Calculated properties

r2SCAN gives Pb6Mg2Te5SSe2 in P1, No. 1 (remark: doubtful: it includes the strain energy of another functional's geometry) a ΔH_f of -0.68 eV/atom.